Formula	Symmetry	Functional	ΔE_f [eV per atom]
LaCuAl3	I4mm	r2SCAN	-0.51